Simulation summary

When a Zn atom (bonded to 4 O; 3.20 Å from the defect) at an O vacancy holding one H (charge +1; as H on metal; the missing O was bonded to 2 Ga and 1 Zn; nearest metals Ga at 2.1 Å, Zn at 2.3 Å, Ga at 2.4 Å, Ga at 3.0 Å and Zn at 3.2 Å) in gallium zinc oxide (amorphous, 1 Ga per 2 Zn) is calculated with HSE06 on r2SCAN geometries (remark: such values missed their lab check; a learned potential made the glass; includes a lasting rearrangement of the glass), the quadrupole coupling C_Q of ⁶⁷Zn is -11.8 MHz.
We ran DFT (r2SCAN) on a Zn atom (bonded to 4 O; 3.78 Å from the defect) at an O vacancy (charge +2; the missing O was bonded to 2 Ga and 1 Zn; nearest metals Ga at 3.0 Å, Zn at 3.0 Å, Ga at 3.0 Å, Ga at 3.0 Å and Ga at 3.7 Å) in gallium zinc oxide (amorphous, 1 Ga per 1 Zn) (remark: such values missed their lab check; a learned potential made the glass; includes a lasting rearrangement of the glass) and found that its quadrupole coupling C_Q of ⁶⁷Zn is 13.7 MHz and its field-gradient asymmetry η is 0.15.
When a Zn atom (bonded to 4 O; 3.34 Å from the defect) at interstitial H (charge -1; as a hydroxyl; nearest metals Zn at 2.5 Å, In at 2.5 Å, Zn at 2.6 Å, In at 2.7 Å and Zn at 2.7 Å) in indium zinc oxide (amorphous, 1 In per 3 Zn) is calculated with DFT (r2SCAN) (remark: such values missed their lab check; a learned potential made the glass; it may ionize in a larger cell; metals trap two of the electrons, and in HSE06 such forms are almost never as stable as charge +1), the quadrupole coupling C_Q of ⁶⁷Zn is 36.4 MHz and the field-gradient asymmetry η is 0.49.
When a Zn atom (bonded to 4 O; to 5 O without the defect; 3.61 Å from the defect) at an O vacancy holding one H (charge +1; as H on metal; the missing O was bonded to 3 In and 2 Zn; nearest metals Zn at 1.9 Å, In at 2.1 Å, In at 2.5 Å, In at 2.7 Å and Zn at 2.7 Å) in amorphous In-Zn oxide (In:Zn = 1:2) is calculated with HSE06 on r2SCAN geometries (remark: such values missed their lab check; a learned potential made the glass), the quadrupole coupling C_Q of ⁶⁷Zn is -22.6 MHz.
We ran HSE06 on r2SCAN geometries on a Zn atom (bonded to 4 O; 3.79 Å from the defect) at an O vacancy (charge 0; the missing O was bonded to 1 Ga and 2 Zn; nearest metals Ga at 1.5 Å, Zn at 1.5 Å, Zn at 1.8 Å, Ga at 3.1 Å and Zn at 3.2 Å) in gallium zinc oxide (amorphous, 1 Ga per 5 Zn) (remark: such values missed their lab check; a learned potential made the glass) and found that its quadrupole coupling C_Q of ⁶⁷Zn is 22.8 MHz.
When a Zn atom (bonded to 4 O and 1 H; to 4 O without the defect; 2.05 Å from the defect) at interstitial H (charge -1; as H on metal; nearest metals Zn at 1.6 Å, Zn at 1.9 Å, Zn at 2.1 Å, Zn at 3.0 Å and Zn at 3.1 Å) in indium zinc oxide (amorphous, 1 In per 5 Zn) is calculated with HSE06 on r2SCAN geometries (remark: such values missed their lab check; a learned potential made the glass; usually not the lowest form at this charge), the quadrupole coupling C_Q of ⁶⁷Zn is -13.8 MHz.
We ran LAK on r2SCAN geometries on a Zn atom (bonded to 3 O and 1 H; to 4 O without the defect; 1.73 Å from the defect) at an O vacancy holding one H (charge -1; as H on metal; the missing O was bonded to 1 In, 1 Ga and 2 Zn; nearest metals Ga at 1.7 Å, Zn at 1.9 Å, In at 2.1 Å, Zn at 2.2 Å and Zn at 3.4 Å) in non-crystalline InGaZnO4 formed by cooling at 270 kelvin per picosecond (remark: such values missed their lab check; a learned potential made the glass; metals trap two of the electrons, and in HSE06 such forms are almost never as stable as charge +1) and found that its quadrupole coupling C_Q of ⁶⁷Zn is 31.9 MHz.
We ran DFT (r2SCAN) on a Zn atom (neighbours O at 1.93, 1.98 and 2.00 Å; H at 1.62 Å; nearest metal Zn at 2.72 Å; 1.62 Å from the defect) at an O vacancy holding one H (charge -1; as H on metal; the missing O was bonded to 1 Ga and 3 Zn; nearest metals Zn at 1.9 Å, Zn at 2.0 Å, Ga at 2.1 Å, Zn at 2.7 Å and Ga at 2.8 Å) in amorphous In-Ga-Zn oxide (In:Ga:Zn = 1:3:6) (remark: such values missed their lab check; a learned potential made the glass; metals trap two of the electrons, and in HSE06 such forms are almost never as stable as charge +1; the sign means little, as η is near 1) and found that its quadrupole coupling C_Q of ⁶⁷Zn is -17.0 MHz and its field-gradient asymmetry η is 0.93.
When a Zn atom (bonded to 4 O; to 5 O without the defect; 3.04 Å from the defect) at an O vacancy with one H 3.7 Å away (charge -1; as H on metal; the missing O was bonded to 1 In and 2 Zn; the metals nearest to the vacant site are Zn at 1.7 Å, In at 1.8 Å, Zn at 1.8 Å, Zn at 3.0 Å and In at 3.4 Å) in indium zinc oxide (amorphous, 2 In per 1 Zn) is calculated with DFT (r2SCAN) (remark: such values missed their lab check; a learned potential made the glass; it may ionize in a larger cell; metals trap two of the electrons, and in HSE06 such forms are almost never as stable as charge +1), the quadrupole coupling C_Q of ⁶⁷Zn is -27.5 MHz and the field-gradient asymmetry η is 0.33.
When a Zn atom (bonded to 4 O; 2.87 Å from the defect) at an O vacancy holding two H (charge +2; as one H on metal and a hydroxyl; the missing O was bonded to 3 In and 1 Zn; nearest metals In at 2.0 Å, Zn at 2.3 Å, In at 2.4 Å, In at 2.8 Å and Zn at 2.8 Å) in amorphous phase of In-Ga-Zn-O with 2:1:3 cation stoichiometry is calculated with LAK on r2SCAN geometries (remark: such values missed their lab check; a learned potential made the glass; the sign means little, as η is near 1), the quadrupole coupling C_Q of ⁶⁷Zn is 23.1 MHz.